First-principles data

At the harmonic transition-state theory on RPBE//rev-vdW-DF2 level, the splitting of surface-bound AlH(CH₃)₂ into surface-bound Al(CH₃)₂ and H on the Al/Sc-terminated (111) face of Al₃Sc already carrying 10.3 adsorbed scandium atoms per square nanometer (supercell area of 1.16 nm²) (remark: the program warned about an electronic state) shows a 300 °C reverse rate constant per site at unit coverages, log10(k/s⁻¹) of 6.4.

According to HSE06 on r²SCAN geometries, MgZnO₂(Pmc21):Sb_Zn 12.5%, 2.6×10²¹ cm⁻³ (long-range-ordered alloy, q = 0 dopant with periodic images, r2SCAN lattice of the undoped host, site point group m, no SOC) (remark: not checked against measurements; the host is distorted throughout the cell; another form is close in energy, and other methods may prefer it; the conduction band edge is ill-defined) has a doping-induced shift ΔE of the lowest sublevel of the split CB edge for minority-spin electrons of -2.631 eV, a spectral weight of the lowest level of the split conduction band edge (minority spin) of 37 %, a change in energy with doping of the next-to-lowest level split from the bottom of the conduction band, for minority spin of 0.872 eV and a spectral weight of the second-lowest CBM-derived level (minority spin) of 60 %.

According to r2SCAN meta-GGA, a free-standing 0.71 nm thick (001) film of TiSi2 (Cmcm) (4 atomic layers, 300 K, current along [100]) (remark: not checked against measurements) has a width-normalized ballistic conductance at ΔE_F = -0.2 eV of 4.55 G₀/nm, a width-normalized ballistic conductance at ΔE_F = -0.1 eV of 4.63 G₀/nm, a width-normalized ballistic conductance at ΔE_F = +0.1 eV of 4.20 G₀/nm and a width-normalized ballistic conductance at ΔE_F = +0.2 eV of 3.50 G₀/nm.

At the TASK level, an O vacancy near the a-Al₂O₃/c-In₂O₃(001) (bixbyite) interface (3.1 Å from interface 2 in a-Al₂O₃, coordinated by 3 Al) (remark: one site in one model; one charge is only metastable; not converged with the cell's size; a lower structure may be missing; the same calculation in HSE06 missed its lab check) shows an ε(+2/+1) above E_V of bixbyite In₂O₃ of 3.91 eV and an ε(+2/0) above E_V of bixbyite In₂O₃ of 3.28 eV.